Calculated properties

[hybrid DFT (HSE06)] tetragonal P42/nmc phase of ZrO2 in which yttrium replaces 12.5% of the cations, filling consecutive cation planes normal to the polar phase's b axis one at a time, and 3.12% of the oxygen atoms are removed for charge balance, unstrained Zr28Y4O62 supercell (remark: not checked against measurements; the tetragonal cell is distorted, and is tetragonal only on average): pseudocubic lattice parameter, shortest axis = 5.129 Å, intermediate pseudocubic lattice parameter = 5.130 Å, longest pseudocubic lattice parameter = 5.170 Å
[ωB97M-V//PBE0-D3(BJ)] gaseous Fe(EtCp)2: electronic ground-state spin multiplicity = 1
[RPBE//rev-vdW-DF2] conversion of the ring species cyclo[CCCH2CH2CH(O)CHCH2CH2]* to cyclo[CCCH2CH2CCH(O)CH2CH2]* with release of H* onto Ir(211): forward activation barrier from the adsorbed reactant = 1.34 eV
[optB88-vdW//rev-vdW-DF2] CH3CCC(CH3)O adsorbed on Co/Si-terminated CoSi2(110) (remark: the same calculation in rev-vdW-DF2 missed its lab check on binding energies): ΔG_ads (harmonic approximation, 200 °C, 10 Pa) = -1.52 eV, ΔG_ads (harmonic approximation, 300 °C, 10 Pa) = -1.20 eV, ΔG_ads (harmonic approximation, 400 °C, 10 Pa) = -0.88 eV
[RPBE//rev-vdW-DF2] the reaction MoH2Cp2* + H* → MoH2(Cp)* + CpH* on Mo(321) (remark: this method puts whole depositions too far uphill): energy of reaction with all species adsorbed separately = -0.39 eV
[r²SCAN+rVV10//rev-vdW-DF2] the reaction Al(Me-amd)Cl* → AlCl* + Me-amd* on Al/Ir-terminated IrAl(110), Me-amd: N,N'-dimethylacetamidinate (remark: this method puts whole depositions too far uphill): energy of reaction with all species adsorbed separately = 0.14 eV
[transition-state theory on r²SCAN+rVV10] amorphous MoO3 slab with a surface OH density of 4.1 per nm², modeling the native oxide on molybdenum, reaction O-H* + Ru(C6H6)(chd) → O-Ru(C6H6)(chd·H)* (Ru(C6H6)(chd) = (benzene)(1,3-cyclohexadiene)ruthenium), 1.46 nm² supercell, gas pressure 10 Pa (remark: this method missed its lab check on sticking probabilities; a lower path may exist; from a constrained structure, not a true saddle; its electronic state is in doubt; one patch of a glass that a learned potential made; with estimated vibrations): Arrhenius activation energy Ea with the adsorbed state as initial state, T = 250 °C = 1.60 eV, log10 of the pre-exponential factor for the reaction from the adsorbed state in s⁻¹ at 250 °C = 12.5, log10(k/s⁻¹) from the adsorbed state at 250 °C = -2.9, log10 of the backward rate constant (s⁻¹) at 250 °C = -1.6, log10 of the forward rate per site in s⁻¹ at 250 °C, ignoring the reverse reaction = -2.9
[optB88-vdW//rev-vdW-DF2] CH2C(CH2)O/Cu(111) adsorption system (remark: the same calculation in rev-vdW-DF2 missed its lab check): formation energy relative to CH4(g), H2O(g) and H2(g) = 3.54 eV
[r²SCAN+rVV10] NH2/NH-terminated β-Si3N4(0001) (6.0 and 6.0 nm⁻², respectively), reaction N-H* + SiH2I2 → N-SiHI2* + H2 (first ligand exchange), A_cell = 1.50 nm²: length of the new silicon–nitrogen bond in the reaction product = 1.68 Å
[r²SCAN with semicore states] In-Ga-Zn oxide (amorphous, 2:1:2 metal atomic ratio), Ga atom (bonded to 5 O at 1.91 to 1.99 Å), quenched sample no. 1, free of defects (remark: such values missed their lab check; a learned potential made the glass): ⁷¹Ga C_Q = 11.3 MHz
[r²SCAN-D4//ωB97X-D3(BJ)] SO2Cl → SOCl + O (gas phase) (remark: not checked against measurements): bond strength (BDE, 0 K) = 3.84 eV
[DD-RSH-CAM] α-gallium sesquioxide (space group R-3c), Mn_Ga defect (remark: this method missed its lab check on levels): ZPL energy for electron capture by the +1 charge state = 3.42 eV, Franck-Condon shift dFC for capture of an electron by a center of charge +1 = 1.52 eV, average phonon energy ⟨ħω⟩ for electron trapping at a defect of charge +1 = 81 meV, lower-bound Huang-Rhys factor for capture of an electron by the defect with charge +1 = 18.8, classical CC-diagram barrier to nonradiative electron trapping by a defect of charge +1 = 0.59 eV, vertical emission energy for radiative electron capture by the +1 state = 1.90 eV
[DFT-PBEsol] rutile-structured TiO2 with 2 scandium substituted for titanium and 1 missing oxygen atom per 8 formula units, most stable configuration found, (001)-oriented film, +2% in-plane biaxial strain, Imm2 symmetry (remark: not checked against measurements): elastic strain energy relative to the stress-free state = 21.0 meV per formula unit, average in-plane stress σ_avg (> 0 for tension) = 4.9 GPa
[G0W0@r²SCAN + r²SCAN relaxation energies] monoclinic hafnium(IV) oxide, Be_Hf defect (remark: the host's gap may be too narrow; the carriers probably lie mostly on the host's atoms; not converged with the cell's size; not checked against measurements): charge-state transition level (2+/+) referenced to the VBM = 1.12 eV
[DFT (r2SCAN)] vacant O site with 2 of the surrounding O atoms replaced by 2 N near the SiO2/InGaZnO4 interface (both amorphous, model 2), 0.4 Å deep in a-SiO2, measured from interface 1 (remark: one site in one model; shallow levels aren't counted; a nearby site is lower; a lower state of another sort isn't counted; includes a wider rearrangement of the stack): stable charge state at the VBM of amorphous InGaZnO4 = 1 e, most stable charge state when EF lies at the CBM of a-InGaZnO4 = 0.00 e
[HSE06 on r²SCAN geometries] melt-quenched amorphous InGaZnO4 (quench rate 270 K/ps), O atom (bonded to 1 In, 1 Ga and 1 Zn; 2.69 Å from the defect) at an O vacancy holding one H (charge -1; as H on metal; the missing O was bonded to 1 In, 1 Ga and 2 Zn; nearest metals Ga at 1.9 Å, Zn at 2.1 Å, In at 2.3 Å, Ga at 2.4 Å and Zn at 2.5 Å) (remark: such values missed their lab check; a learned potential made the glass; metals trap two of the electrons, and in HSE06 such forms are almost never as stable as charge +1): ¹⁷O QCC (C_Q) = 5.45 MHz
[ωB97X-D3(BJ)] homogeneous gas-phase protolytic reaction between SiCl(CH3)3 and CH3OH producing Si(CH3)3(OCH3) and HCl: entropy change of the reaction at 298 K and 1 bar = -9.1 J/(mol K), vibrational zero-point term in ΔrH = -10.2 kJ/mol
[rev-vdW-DF2] otherwise H-saturated Ge(110) surface, band of the Ge-H stretch of GeH bonded to three Ge (one mode per cell) at the reacting site before the step AsH3(g) → AsH2* + H* (at two bonded surface atoms (bare Ge and bare Ge)), 1.4 nm² per periodic cell: vibrational frequency in the harmonic approximation = 1924 cm^-1
[DFT (r2SCAN)] amorphous GaZnO_x (Ga/Zn = 5/1), O atom (bonded to 3 Ga; 3.76 Å from the defect) at an O vacancy (charge +2; the missing O was bonded to 4 Ga; nearest metals Ga at 1.9 Å, Ga at 2.1 Å, Ga at 2.2 Å, Ga at 2.4 Å and Ga at 3.6 Å) (remark: not checked against measurements; a learned potential made the glass; without the cell's charged background, about 0.2 eV higher per unit of positive charge; with the core hole its sign may differ): O 1s binding energy shift without final-state effects, relative to the O average in the defect-free film = -0.72 eV, initial-state O 1s core-level binding energy shift relative to the same atom in the defect-free structure = -0.46 eV
[B2GP-PLYP-D3(BJ)//ωB97X-D3(BJ)] gas-phase dissociation HfCpF2 → HfCpF + F (remark: not checked against measurements): bond strength (BDE, 0 K) = 6.79 eV
[ωB97X-D3(BJ)] gaseous Nb(NH2)5⁺, doublet, cation of: pentaamidoniobium: zero-point energy EZP = 3.441 eV
[ωB97X-D3(BJ)] gaseous Si(OH)2(OEt), name: ethoxodihydroxosilicon: length of the shortest bond between central Si and ligand O = 1.635 Å, maximum centre-to-ligand Si–O distance = 1.648 Å, smallest O–Si–O valence angle = 108 deg, maximum bond angle θ(O-Si-O) = 109 deg
[PBE0-D3(BJ)//ωB97X-D3(BJ)] gaseous Mo(NH3), name: amminemolybdenum (remark: a ground state's spin is unsure): quintet electronic energy relative to the septet = 0.52 eV
[RPBE] elemental rhodium, Rh-vacancy-assisted migration of Rh-site Pd, path: the lowest for long-range travel (remark: a rival form or path lies close; the same calculation in PBEsol missed its lab check): lowest eigenvalue of the saddle-point elastic dipole tensor relative to the orientation-averaged ground state (positive for lattice expansion) = -0.5 eV, intermediate principal value of the saddle-point elastic dipole tensor relative to the orientation-averaged ground state (positive = expansive) = 2.2 eV, ΔP_max, largest principal elastic dipole of the transition state after subtracting the orientation-averaged ground-state dipole (positive for dilatation of the crystal) = 12.5 eV